Calculated properties

Sn2GeSi3N8 (Pm), -3.6% uniaxial strain along [001] | SevenNet-0 (machine-learned potential) | E_strain 7.140 meV/atom | stress along the uniaxial loading direction (positive for tension) -4.460 GPa